DFT results

the reaction CH3CH(CH3)OH* → CH3CH(CH2)OH* + H* on Mo(110) precovered with 3.6 PF3 per nm² (1.12 nm² cell) was studied in rev-vdW-DF2 (remark: this method missed its lab check on clean surfaces' barriers; any barrier to entering the layer is left out), where its energy of the activated complex relative to the reactant in the gas phase equals -0.77 eV.
Within optB88-vdW//rev-vdW-DF2, *N<sub>2</sub>H<sub>4</sub> → *NH<sub>2</sub>NH + *H on Rh(211) predosed with chlorine to 5.6 atoms nm⁻² (cell cross-section 1.07 nm^2) (remark: the same calculation in rev-vdW-DF2 missed its lab check on clean surfaces' barriers; the layer rearranges into a higher form than its reference, and a lower one may exist; any barrier to entering the layer is left out) is found to have an energy of the activated complex relative to the reactant in the gas phase of -0.76 eV.
the reaction HI* → H* + I* on Ru(0001) precovered with 3.1 Me-amd per nm² (1.59 nm² cell, Me-amd: N,N'-dimethylacetamidinate) was studied in rev-vdW-DF2 (remark: this method missed its lab check on clean surfaces' barriers; any barrier to entering the layer is left out; the saddle is mainly another motion than the bond's breaking), where its energy of the activated complex relative to the reactant in the gas phase equals -0.08 eV.
Within optB88-vdW//rev-vdW-DF2, the reaction N2H4* → NH2NH* + H* on Ir(211) precovered with 9.1 NH per nm² (1.09 nm² cell) (remark: the same calculation in rev-vdW-DF2 missed its lab check on clean surfaces' barriers; the layer rearranges into a higher form than its reference, and a lower one may exist; any barrier to entering the layer is left out) is found to have an energy of the activated complex relative to the reactant in the gas phase of 0.08 eV.
the decomposition of SiH<sub>2</sub>Cl<sub>2</sub>* to SiH<sub>2</sub>Cl* + Cl* over Ni/Si-terminated NiSi(111) in the presence of coadsorbed CO (8.6 nm⁻²) (cell cross-section 1.16 nm^2) was studied in RPBE//rev-vdW-DF2 (remark: the barrier may be too high, as the path starts above the reactants' lowest state; the layer rearranges into a higher form than its reference, and a lower one may exist), where its energy of the activated complex relative to the reactant in the gas phase equals 4.31 eV.